DFT results

According to r2SCAN, for the best-conducting or the mean polarisation, Li$_2$AuBi (space group Fm$\bar{3}$m) (remark: above a zero of ε1 at 1.33 eV that is too damped to count) has a lowest plasmon excitation energy (polarization-averaged or polarized along the best-conducting direction) of 11.25 eV.
At the r²SCAN level, Cs$_3$Na$_2$TaO$_5$ (space group Cc) shows a mean atomic volume of 20.9 Å³/atom.
According to r²SCAN, Pt2ZnGa (space group P4/mmm) has an E$_{form}$ of -0.62 eV per atom.
At the r²SCAN level, Cs$_3$Ag$_2$Ge$_2$Cl$_9$ (space group Cm) shows a mean atomic volume of 30.4 Å³/atom.
According to r²SCAN, RbCaCl$_3$ (space group R$\bar{3}$c) has a net spin moment of 0.00 μ_B/atom.
According to BSE on r2SCAN, Be2(NO2)F5 (space group C2) has a linear dichroism at the N 1s absorption edge of 23.143 Mb and a redshift of the first nitrogen K-edge peak from the conduction band onset by the Bethe-Salpeter equation of 9.2 eV.
At the PBEsol with the coupling to phonons level, LaAl$_3$ (space group Pm$\bar{3}$m) shows an electronic heat capacity coefficient γ$_{el}$ of 5.49 mJ/(mol K²).
According to AMSET in r2SCAN with spin-orbit coupling, Ba2ZnWO6 (space group Fm-3m) (temperature: 300, carriers: holes, doping: 19) has a p-type Seebeck coefficient S (10¹⁹ cm⁻³, 300 K, AMSET) of 472 μV/K.
At the phonons alone in PBEsol, at 300 K level, RbSc$_3$Bi$_2$Te$_2$ (space group R$\bar{3}$m) shows a 300 K mean free path of conduction electrons of 13.8 nm.
According to r2SCAN+rVV10, Ga$_4$P$_4$Se$_3$S$_{13}$ (space group P1) has a conduction-band density of states effective mass of 1.43 mₑ, an electron effective mass in the lightest direction of 0.77 mₑ, a m*$_e$ along the heaviest axis of 4.35 mₑ, an energy separation to the next conduction band at the CBM of 0.21 eV, a hole density-of-states effective mass of 3.01 mₑ and a m$_h$* along the lightest direction of 0.70 mₑ.
According to r2SCAN+rVV10, CuAl$_2$Te$_3$I (space group Cm) has a net spin moment of 0.00 μ_B/atom.
At the HSE06 with spin-orbit coupling level, CdGe$_5$Te$_6$ (space group P3m1) shows a calculated energy gap of 0.90 eV.
At the G0W0 with spin-orbit coupling level, KNa$_5$Te$_3$ (space group I$\bar{4}$m2) shows a calculated energy gap of 3.70 eV.
At the r²SCAN level, CaN$_8$ (space group P4/mmm) shows an E$_{form}$ of -0.14 eV per atom.
According to GGA-PBEsol, CaIrSb (space group F-43m) has a mean atomic volume of 22.7 Å³/atom.
At the r²SCAN level, SrCaIr4 (space group F-43m) shows a mean atomic volume of 18.4 Å³/atom.